First-principles data

Within HISS, intermetallic Ti2Ag [No. 139] is found to have a DOS within ~0.4 eV of E_F of 0.389 states/eV per atom.
Within DFT (PBEsol), a neutral Mo vacancy defect in ordered V3W0.5Mo0.5 [No. 38] (supercell of 32 atoms) is found to have a DOS within ~0.4 eV of E_F of 1.325 states/eV per atom.
Within r2SCAN+SOC, Mo substituting for Ta in TaCuGa2 [P4/mmm] (1 in 8) is found to have a DOS within ~0.4 eV of E_F of 0.251 states/eV per atom.
Within HSE06 hybrid DFT, substitutional Li on the Ni site in intermetallic Ru2PtNiAl4 [No. 123] (site fraction 1/4) is found to have a DOS within ~0.4 eV of E_F of 0.198 states/eV per atom.
Within r2SCAN+D3(BJ), substitutional vanadium on the Mo site in TaWMo2Se8 (tantalum tungsten molybdenum selenide) [No. 44] (site fraction 1/4) (remark: doubtful: the cells may differ in a second way, such as a distortion that only some of them made, so their differences needn't come from the stated change) is found to have a DOS within ~0.4 eV of E_F of 0.387 states/eV per atom.
Substitutional Li on the Si site in Cr3Si-type trimolybdenum silicide (site fraction 1/8) was studied in r2SCAN meta-GGA, where its DOS within ~0.4 eV of E_F equals 0.451 states/eV per atom.
Within GAM, substitutional Al on the Ta site in tantalum disulfide [No. 166] (site fraction 1/8) is found to have a DOS within ~0.4 eV of E_F of 0.386 states/eV per atom.
A neutral Hf vacancy defect (site 1 of 4) in Hf4S3Se3Te2 [No. 156] (supercell of 36 atoms) was studied in rev-vdW-DF2, where its DOS within ~0.4 eV of E_F equals 0.378 states/eV per atom.